Cu2ZnSiSSe3 in Cm, No. 8, +0.8% biaxial strain in the (001) plane | PBE0 (remark: without LO-TO splitting) | maximum zone-center phonon frequency (no LO-TO splitting) 471 cm-1